clean TiN(100) surface, reaction RuO4 → RuO3* + O* at a full inhibitor layer of 3-hexyne (bound by hexyne → C6H9* + ½ H2; 2.8 per nm²), less one molecule per cell,, 1.78 nm² slab cell, gas phase at 10 Pa by transition-state theory on rev-vdW-DF2//r2SCAN+rVV10 (remark: not checked against measurements; from a constrained structure, not a true saddle; its electronic state is in doubt; no saddle was found; other bonds change too; with estimated vibrations) -> log10 of the net rate per site in s⁻¹ at 150 °C, ignoring competing reactions 4.3, log10 of the net rate per site in s⁻¹ at 250 °C, ignoring competing reactions 4.3, log10 of the net rate per site in s⁻¹ at 350 °C, ignoring competing reactions 4.2
clean W(110) surface, reaction Mo(NtBu)2(NMe2)2 → Mo(NtBu)2(NMe2)* + NMe2* (Mo(NtBu)2(NMe2)2 = bis(tert-butylimido)bis(dimethylamido)molybdenum) at a full inhibitor layer of aniline (bound by aniline → C6H6N* + ½ H2; 2.7 per nm²), 1.48 nm² slab cell, gas phase at 10 Pa by transition-state theory on r2SCAN+rVV10 (remark: not checked against measurements; with estimated vibrations) -> log10 of the net rate per site in s⁻¹ at 150 °C, ignoring competing reactions -23.9, log10 of the net rate per site in s⁻¹ at 250 °C, ignoring competing reactions -20.6, log10 of the net rate per site in s⁻¹ at 350 °C, ignoring competing reactions -18.3
a-HfO2 with 6.7 F/nm², reaction F* + HfCp(NMe2)3 → NMe2* + Hf(C5H5)F(NMe2)2 (HfCp(NMe2)3 = (cyclopentadienyl)tris(dimethylamido)hafnium), 1.19 nm² slab cell, gas phase at 10 Pa by transition-state theory on rev-vdW-DF2//r2SCAN+rVV10 (remark: this method missed its lab check on sticking probabilities; one patch of a glass that a learned potential made; the saddle may be that of another motion; the slab has a lower form) -> log10 of the net rate per site in s⁻¹ at 150 °C, ignoring competing reactions 4.1, log10 of the net rate per site in s⁻¹ at 250 °C, ignoring competing reactions 3.7, log10 of the net rate per site in s⁻¹ at 350 °C, ignoring competing reactions 2.6, log10 of the net rate per site in s⁻¹ at 450 °C, ignoring competing reactions 1.7
a-MoO3 surface (4.1 OH nm⁻²) representing the native oxide of molybdenum, reaction Mo(C6H6)2 → C12H11Mo* + H* (by C-H scission, and then H2O leaves to the gas, taking the surface's OH with it), 1.46 nm² slab cell, gas phase at 10 Pa by transition-state theory on optB88-vdW//r2SCAN+rVV10 (remark: r2SCAN+rVV10 missed its lab check on sticking probabilities; a higher saddle may lie on the way; a lower path may exist; a structure isn't fully relaxed; an upper limit; its electronic state is in doubt; one patch of a glass that a learned potential made; other bonds change too; the path was followed in a higher electronic state) -> log10 of the net rate per site in s⁻¹ at 150 °C, ignoring competing reactions 1.2, log10 of the net rate per site in s⁻¹ at 250 °C, ignoring competing reactions 4.0, log10 of the net rate per site in s⁻¹ at 350 °C, ignoring competing reactions 4.1, log10 of the net rate per site in s⁻¹ at 450 °C, ignoring competing reactions 4.1
amorphous Al2O3 with 7.2 OH per nm², carrying the product of O-H* + MoCp2H2 → O-MoH2(C5H5)* + CpH, reaction MoH2(C5H5)* + H2 → MoH3(C5H5)* + H* (with that H on an atom that held the fragment), 1.11 nm² slab cell, gas phase at 10 Pa by transition-state theory on r2SCAN+rVV10 (remark: not checked against measurements; one patch of a glass that a learned potential made; the product can fall back, so it assumes a further step that takes 1 s; the slab has a lower form) -> log10 of the net rate per site in s⁻¹ at 150 °C, ignoring competing reactions -17.6, log10 of the net rate per site in s⁻¹ at 250 °C, ignoring competing reactions -16.2, log10 of the net rate per site in s⁻¹ at 350 °C, ignoring competing reactions -15.3, log10 of the net rate per site in s⁻¹ at 450 °C, ignoring competing reactions -14.7
dried non-crystalline SiO2 featuring exposed, strained Si sites and free OH groups at an areal density of 1.4 nm⁻², reaction [C2H6N]* + Ru(EtCp)2 → EtCp* + [C2H6N]Ru(EtCp) (Ru(EtCp)2 = bis(ethylcyclopentadienyl)ruthenium) at a full inhibitor layer of (dimethylamino)trimethylsilane (bound by SiMe3(NMe2) → SiC3H9* + C2H6N*; 0.7 per nm²), 1.45 nm² slab cell, gas phase at 10 Pa by transition-state theory on ωB97M-V//r2SCAN+rVV10 (remark: not checked against measurements; a higher saddle may lie on the way; from a constrained structure, not a true saddle; one patch of a glass that a learned potential made; the slab has a lower form; with estimated vibrations) -> log10 of the net rate per site in s⁻¹ at 150 °C, ignoring competing reactions -46.8, log10 of the net rate per site in s⁻¹ at 250 °C, ignoring competing reactions -38.5, log10 of the net rate per site in s⁻¹ at 350 °C, ignoring competing reactions -32.8
amorphous Si3N4 with surface densities of 4.3 NH2 and 4.3 NH per nm², reaction C4H11O3Si* + H2 → Si(nBu)(OH)3 + H* at a full inhibitor layer of butyltrihydroxysilane (bound by Si(nBu)(OH)3 + NH2* → SiC4H11O3* + NH3; 3.4 per nm²), 1.16 nm² slab cell, gas phase at 10 Pa by transition-state theory on optB88-vdW//r2SCAN+rVV10 (remark: r2SCAN+rVV10 missed its lab check on layers' densities and losses; its edge-sharing tetrahedra may be unusually reactive; one patch of a glass that a learned potential made; the slab has a lower form) -> log10 of the net rate per site in s⁻¹ at 150 °C, ignoring competing reactions -32.1, log10 of the net rate per site in s⁻¹ at 250 °C, ignoring competing reactions -25.5, log10 of the net rate per site in s⁻¹ at 350 °C, ignoring competing reactions -21.1, log10 of the net rate per site in s⁻¹ at 450 °C, ignoring competing reactions -17.8
clean Mo(110) surface, reaction Mo(CO)6 → Mo(CO)5* + CO* at a full inhibitor layer of iodoethane (bound by EtI → C2H5* + I*; 2.6 per nm²), less one molecule per cell,, 1.54 nm² slab cell, gas phase at 10 Pa by transition-state theory on r2SCAN+rVV10 (remark: not checked against measurements; from a constrained structure, not a true saddle; other bonds change too; the inhibitors move aside, over an unknown barrier; the rate leaves out the wait in a deeper state, so may be far too fast; the top is only an upper limit; the top may be a constrained point on the way into the layer; with estimated vibrations) -> log10 of the net rate per site in s⁻¹ at 150 °C, ignoring competing reactions 4.2, log10 of the net rate per site in s⁻¹ at 250 °C, ignoring competing reactions 4.2, log10 of the net rate per site in s⁻¹ at 350 °C, ignoring competing reactions 4.1
clean Cu(111) surface, reaction [C4H9S]* + TiI4 → I* + [C4H9S]TiI3 at a full inhibitor layer of butanethiol (bound by BuSH → C4H9S* + ½ H2; 6.1 per nm²), less one molecule per cell,, 1.48 nm² slab cell, gas phase at 10 Pa by transition-state theory on r2SCAN+rVV10 (remark: not checked against measurements; from a constrained structure, not a true saddle; the separated products may be too high; the top may be a constrained point on the way into the layer; with estimated vibrations) -> log10 of the net rate per site in s⁻¹ at 250 °C, ignoring competing reactions -7.4, log10 of the net rate per site in s⁻¹ at 400 °C, ignoring competing reactions -5.9, log10 of the net rate per site in s⁻¹ at 550 °C, ignoring competing reactions -4.9
rutile SnO2(110) with 4.7 nm⁻² terminal OH and 4.7 nm⁻² bridging OH, reaction O-H* + RuO4 → O-RuO3(OH)*, 1.29 nm² slab cell, gas phase at 10 Pa by transition-state theory on HSE06-D3(BJ)//r2SCAN+rVV10 (remark: r2SCAN+rVV10 missed its lab check on sticking probabilities; includes a surface proton's move; sensitive to the slab's thickness; the product can fall back, so it assumes a further step that takes 1 s; the product is barely a minimum) -> log10 of the net rate per site in s⁻¹ at 150 °C, ignoring competing reactions -22.2, log10 of the net rate per site in s⁻¹ at 250 °C, ignoring competing reactions -20.5, log10 of the net rate per site in s⁻¹ at 350 °C, ignoring competing reactions -19.3, log10 of the net rate per site in s⁻¹ at 450 °C, ignoring competing reactions -18.4
Ru(0001) surface covered by a quarter monolayer of oxygen on hcp sites in a (2×2) pattern, reaction MoCl5 → MoCl4* + Cl* at a full inhibitor layer of (dimethylamino)trimethylsilane (bound by SiMe3(NMe2) → SiC3H9* + C2H6N*; 1.1 per nm²), 1.76 nm² slab cell, gas phase at 10 Pa by transition-state theory on rev-vdW-DF2//r2SCAN+rVV10 (remark: not checked against measurements; the inhibitors move aside, over an unknown barrier; the product can fall back, so it assumes a further step that takes 1 s; with estimated vibrations) -> log10 of the net rate per site in s⁻¹ at 250 °C, ignoring competing reactions 3.7, log10 of the net rate per site in s⁻¹ at 400 °C, ignoring competing reactions 3.1, log10 of the net rate per site in s⁻¹ at 550 °C, ignoring competing reactions 2.7
wurtzite CoO(0001) with 5.7 bridging OH per nm² (a model of native cobalt oxide), reaction O-H* + Hf(NMe2)4 → O-Hf(NMe2)3* + HNMe2 (Hf(NMe2)4 = tetrakis(dimethylamido)hafnium) at a full inhibitor layer of 3-hexyne (bound by hexyne + H* → C6H11*; 2.8 per nm²), less one molecule per cell,, 1.40 nm² slab cell, gas phase at 10 Pa by transition-state theory on optB88-vdW//r2SCAN+rVV10 (remark: not checked against measurements; from a constrained structure, not a true saddle; the separated products may be too high; the top may be a constrained point on the way into the layer; this method nearly closes the oxide's gap; with estimated vibrations) -> log10 of the net rate per site in s⁻¹ at 150 °C, ignoring competing reactions 0.5, log10 of the net rate per site in s⁻¹ at 250 °C, ignoring competing reactions -0.2, log10 of the net rate per site in s⁻¹ at 350 °C, ignoring competing reactions -0.6